When the (010) facet of MgCdZn2Te4 (space group Cm, no. 8) (11.2 Å film) is calculated with DFT (PBE), the surface energy per unit area is 0.24 J/m².

When the (110) facet of TaMo4 (space group I4/m, no. 87) (9.9 Å film) is calculated with EAM (force field), the surface energy per unit area is 2.44 J/m².

We ran DFT (r2SCAN) on the (110) facet of fluorite-type CoSi2 (space group Fm-3m, no. 225) (9.4 Å film) (remark: doubtful: it includes the strain energy of another functional's geometry) and found that its surface energy per unit area is 1.95 J/m².

We ran rVV10 on the (0001) surface of ScHf3 (space group P63/mmc) (10.1 Å film) (remark: doubtful: it includes the strain energy of another functional's geometry) and found that its surface energy per unit area is 1.81 J/m².

We ran DFT (PBE) on the (11-20) facet of RuRh (space group R-3m, no. 166) (5.4 Å film) and found that its surface energy per unit area is 2.66 J/m².

When the (010) facet of Ta3CN2 (space group Amm2, no. 38) (13.8 Å film) is calculated with PET-OMAD-S (machine-learned potential), the surface energy per unit area is 3.19 J/m².

We ran DFT (PBE) on the (110) facet of fcc Co (7.5 Å film) and found that its surface energy per unit area is 2.43 J/m². Measurements on Co (Fm-3m) find a mean surface energy of 1.95 J/m² (solid at melting point).

We ran DFT (r2SCAN) on the (100) surface of HfTi5N6 (space group C2/m) (9.0 Å film) (remark: doubtful: it includes the strain energy of another functional's geometry) and found that its surface energy per unit area is 2.90 J/m².

When the (110) facet of In2NP (space group Pmc21, no. 26) (10.0 Å film) is calculated with r2SCAN+D4 (remark: doubtful: it includes the strain energy of another functional's geometry), the surface energy per unit area is 0.84 J/m².

We ran DFT-LDA on the (010) facet of PtNiGeSi (space group P21/m, no. 11) (3.5 Å film) (remark: doubtful: it includes the strain energy of another functional's geometry) and found that its surface energy per unit area is 1.53 J/m².

When the (11-20) facet of hexagonal La2O3 (9.8 Å film) is calculated with DFT (r2SCAN), the surface energy per unit area is 1.15 J/m².

We ran DFT (PBE) on the (001) facet of B20 RuSi (4.7 Å film) and found that its surface energy per unit area is 1.99 J/m².

When the (11-20) facet of VGe2Sb (space group R3m, no. 160) (5.5 Å film) is calculated with PET-MAD-S 1.6 (machine-learned potential), the surface energy per unit area is 0.68 J/m².

We ran MACE-MPA-0 (machine-learned potential) on the (10-11) surface of AgAl (space group R-3m) (10.2 Å film) and found that its surface energy per unit area is 0.79 J/m².

We ran SCAN on the (11-20) surface of SrCeO3 (space group P3m1) (9.6 Å film) (remark: doubtful: it includes the strain energy of another functional's geometry) and found that its surface energy per unit area is 0.98 J/m².

We ran MACE-MPA-0 (machine-learned potential) on the (0001) facet of Sc2O3 (space group R-3c, no. 167) (9.4 Å film) and found that its surface energy per unit area is 1.34 J/m².